{"formula": "C2Nb2V", "sg": "#166", "xc": "vdW-DF-cx", "formation energy [eV per atom]": -0.6}
{"formula": "CdGeLi2Se2Te2", "sg": "#5", "xc": "TPSS", "formation energy [eV per atom]": -0.7}
{"formula": "WIr2Cu", "sg": "I4/mmm", "xc": "DFT-PBEsol", "formation energy [eV per atom]": -0.2}
{"formula": "RhCu2Al3", "sg": "Cmmm", "xc": "DFT (LDA)", "remark": "doubtful: it includes the strain energy of another functional's geometry", "formation energy [eV per atom]": -0.5}
{"formula": "AsAu4Ca4P3", "sg": "#44", "xc": "PET-OMat-S+D3(BJ) (machine-learned potential)", "formation energy [eV per atom]": -0.9}
{"formula": "Ru2VZn", "sg": "#123", "xc": "DFT-PBEsol", "formation energy [eV per atom]": -0.2}
{"formula": "MoTe8TiW2", "sg": "#156", "xc": "OFR2", "remark": "doubtful: it includes the strain energy of another functional's geometry", "formation energy [eV per atom]": -0.3}
{"formula": "NaLi3Se2", "sg": "P-4m2", "xc": "PBEsol+D3", "formation energy [eV per atom]": -1.2}